Hf(OEt)4 adsorbed on β-Si3N4(0001) with 6.0 F and 6.0 NH per nm² (adsorbed as the whole molecule, 0.67 per square nanometre) was studied in r²SCAN+rVV10, where its shortest bond from adsorbate Hf to surface F equals 2.40 Å, its shortest hydrogen bond (N-H···O, from the surface's H to the acceptor) equals 1.96 Å, its largest change in Hf-O bond length on adsorption equals 0.055 Å and its largest change in C-O bond length on adsorption equals 0.022 Å.

HfCp(NMe2)3 adsorbed on fluorinated monoclinic HfO2(-111), with 18.3 F per nm² (coverage 0.76 per nm², intact) was studied in r²SCAN+rVV10 (remark: the surface is metastable, as it has a lower form; a bond of the surface opens), where its shortest bond from adsorbate Hf to surface F equals 2.38 Å, its shortest bond from adsorbate N to surface Hf equals 2.12 Å, its largest change in Hf-N bond length on adsorption equals 0.272 Å, its largest change in Hf-C bond length on adsorption equals -0.086 Å and its largest change in C-N bond length on adsorption equals 0.051 Å.